Computed values

[r2SCAN] amorphous InGaZnO4, In atom (bonded to 5 O; to 6 O without the defect; 2.10 Å from the defect) at an O vacancy (charge +2; the missing O was bonded to 3 In and 1 Zn; nearest metals In at 2.1 Å, Zn at 2.2 Å, In at 2.4 Å, In at 2.9 Å and Ga at 3.0 Å) (remark: not checked against measurements; a learned potential made the glass; without the cell's charged background, about 0.2 eV higher per unit of positive charge; with the core hole its sign may differ): initial-state indium 1s core-electron binding energy minus its mean value in the film without defects = 0.29 eV, initial-state indium 1s core-electron binding energy minus that of the same atom without the defect = 0.38 eV
[PBEsol ΔSCF on r2SCAN+rVV10 geometries] α-cristobalite SiO2(101) with 4.9 single silanols per nm², surface O atom (bonded to Si, and to Mo of the adsorbate; 0.4 Å below the adsorbate-free surface's top heavy atom) beside the adsorbed product of the step O-MoCl4* + AlHMe2 → O-MoHCl3* + AlMe2Cl (earlier: MoCl5 binds at O-H and loses Cl as HCl), coverage 0.61 per nm² (remark: its lab check passed, but had no case like this; the product may have lower forms): O 1s XPS binding energy referred to the vacuum level of the surface before adsorption and calibrated to a single measured peak = 538.57 eV, oxygen 1s core-electron binding energy shift (ΔCEBE) from the same level in the substrate = 0.63 eV